Computed values

According to r²SCAN, Mn at the Σ5 (001) twist grain boundary in fcc Ir (A = 0.74 nm² per solute) (remark: this method missed its lab check) has a min E_seg vs. substitutional solute in bulk Ir (E_seg < 0: segregation favored) of -0.21 eV.